formula  symmetry  functional  result
rhombohedral Tl4Y3BiSe8  R-3m, #166  r2SCAN+rVV10  field gradient Vzz (Y) 0.90 ×10²¹ V/m²; field gradient's asymmetry (Y) 0.51; field gradient Vzz (Bi) -6.39 ×10²¹ V/m²; field gradient's asymmetry (Bi) 0.00; quadrupole coupling size (Bi) 65.2 MHz; highest NQR line (Bi) 10.9 MHz
BaSrRu2Ge2  P4mm  DFT (r2SCAN)  electrons per atom (filled shells, Ge 4p) 3.1; band centre from the Fermi level (filled shells, Ge 4p) -2.90 eV
triclinic ScPSe2S2  P-1, #2  r2SCAN+rVV10  nearest neighbours (P–S) 2.01 Å; nearest neighbours (P–Se) 2.21 Å; nearest neighbours (Sc–S) 2.56 Å
ScRu2Ga  P4/mmm  DFT (r2SCAN)  unscreened plasma energy of free electrons 5.71 eV; least unscreened plasma energy over polarisations 5.63 eV; lowest plasmon 16.13 eV; plasmonic quality −ε1/ε2 at 633 nm 0.10; sunlight absorbed by an opaque piece 43 %; daylight through a 10 nm film 44 %
IrSn2  Fm-3m  DFT (r2SCAN)  electrons per atom (filled shells, Ir 5d) 8.3; band centre from the Fermi level (filled shells, Ir 5d) -2.72 eV; electrons per atom (filled shells, Sn 5s) 1.4; band centre from the Fermi level (filled shells, Sn 5s) -7.76 eV; electrons per atom (filled shells, Sn 5p) 2.5; band centre from the Fermi level (filled shells, Sn 5p) -3.82 eV
hexagonal CePd2Al3  P6/mmm, #191  DFT (r2SCAN)  nearest neighbours (Pd–Al) 2.64 Å; nearest neighbours (Ce–Pd) 3.14 Å
orthorhombic Ti5AuZn6  Immm, #71  DFT (r2SCAN)  plasma frequency 2.57 eV; rms Fermi velocity 3.27 ×10⁵ m/s; resistivity times mean free path 25.5 ×10⁻¹⁶ Ω m²; lowest plasma frequency 1.57 eV; highest plasma frequency 3.60 eV; resistivity times mean free path along best axis 13.1 ×10⁻¹⁶ Ω m²
monoclinic ZrNi4Al2  P21/m, #11  DFT (r2SCAN)  electrons per atom (filled shells, Zr 4d) 3.1; band centre from the Fermi level (filled shells, Zr 4d) -2.92 eV; electrons per atom (filled shells, Ni 3d) 8.9; band centre from the Fermi level (filled shells, Ni 3d) -2.19 eV; electrons per atom (filled shells, Al 3p) 2.5; band centre from the Fermi level (filled shells, Al 3p) -3.66 eV
cubic Sc4RhZn  F-43m, #216  DFT (r2SCAN)  electrons per atom (filled shells, Sc 3d) 1.9; band centre from the Fermi level (filled shells, Sc 3d) -1.42 eV; electrons per atom (filled shells, Rh 4d) 8.5; band centre from the Fermi level (filled shells, Rh 4d) -2.94 eV; electrons per atom (filled shells, Zn 3d) 9.9; band centre from the Fermi level (filled shells, Zn 3d) -7.10 eV
monoclinic Sr4InP  C2/c, #15  DFT (r2SCAN)  resistivity times mean free path along worst axis 199 ×10⁻¹⁶ Ω m²; spin polarisation of current 79 %
tetragonal Ti4Ir5In  P4/mmm, #123  DFT (r2SCAN)  mean interband ε2 from 800 to 2500 nm 28
tetragonal Cs2SrSnO4  I-4, #82  hybrid DFT (HSE06)  computed least direct gap 4.25 eV; computed band gap with spin-orbit coupling 4.22 eV; computed least direct gap with spin-orbit coupling 4.22 eV
monoclinic TiMoSb4  Cm, #8  DFT (r2SCAN)  states at the Fermi level 0.13 per eV per atom
tetragonal CaCuAuGa2  I-4m2, #119  DFT (r2SCAN)  nearest neighbours (Ga–Ga) 2.51 Å; nearest neighbours (Au–Ga) 2.52 Å; nearest neighbours (Cu–Ga) 2.52 Å; nearest neighbours (Ca–Ga) 3.28 Å
triclinic Ti6PdN  P-1, #2  DFT (r2SCAN)  absorption of a small sphere in water (400 to 700 nm) 14 μm²/μm³; absorption of a small sphere in water (700 to 1350 nm) 4.3 μm²/μm³
Cu10Zn  C2/m  DFT (r2SCAN)  mean Bader charge (Cu) -0.02 e; mean Bader charge (Zn) 0.24 e